We ran LDA on the (0 0 1) Sc2InN3 surface (Cmcm, orthorhombic) (4.5 Å film) and found that its conduction band minimum below the vacuum level is 2.99 eV.

When the (010) surface of Mg3Se2Te (Cc) (13.0 Å film) is calculated with MGGAC, the conduction band minimum below the vacuum level is 2.86 eV.

We ran HSEsol on Sb substituting for S in a sheet of SnS2 (1 in 24) (remark: doubtful) and found that its conduction band minimum below the vacuum level is 5.97 eV.

When the (11-20) KRhSe2 surface (P-3m1, trigonal) (9.6 Å film) is calculated with LDA, the conduction band minimum below the vacuum level is 3.69 eV.

We ran HISS+SOC on the (0 0 1) Rb2SbF5 surface (Cmcm, orthorhombic) (13.6 Å film) and found that its conduction band minimum below the vacuum level is 1.29 eV.

We ran HSE on the (0 1 0) Ga3Al2NP4 surface (Cm, monoclinic) (5.6 Å film) and found that its conduction band minimum below the vacuum level is 4.58 eV.

We ran HISS on the (1 1 0) La2OSe2 surface (Cmc21, orthorhombic) (4.0 Å film) and found that its conduction band minimum below the vacuum level is 2.34 eV.

We ran r²SCAN on a 2D form of CaMgSbI and found that its conduction band minimum below the vacuum level is 3.53 eV.

We ran r²SCAN on the (11-20) KLuO2 surface (P63/mmc, hexagonal) (5.0 Å film) and found that its conduction band minimum below the vacuum level is 1.23 eV.

We ran r²SCAN+rVV10 on the (10-10) NaLuO2 surface (R-3m, rhombohedral) (3.8 Å film) and found that its conduction band minimum below the vacuum level is 2.65 eV.

When a sheet of GeSbTe3 (R-3) (1 layer) is calculated with optB86b-vdW, the conduction band minimum below the vacuum level is 4.34 eV.

We ran HISS+SOC on the (11-20) surface of ULa2O6 (P-3m1) (7.8 Å film) and found that its conduction band minimum below the vacuum level is 2.16 eV.

When the (1 0 0) ordered Mg0.5Cd0.5S surface (P-4m2, tetragonal) (6.1 Å film) is calculated with HLE17, the conduction band minimum below the vacuum level is 4.21 eV.

When the (0 1 0) Gd2Si2O7 surface (P21/c, monoclinic) (16.5 Å film) is calculated with r²SCAN, the conduction band minimum below the vacuum level is 2.22 eV.

We ran rSCAN on the (0 1 0) MgPb2SSe2 surface (Imm2, orthorhombic) (5.9 Å film) and found that its conduction band minimum below the vacuum level is 3.12 eV.

We ran HSE on the (0 0 1) Ca2SiS4 surface (Fddd, orthorhombic) (11.2 Å film) and found that its conduction band minimum below the vacuum level is 2.94 eV.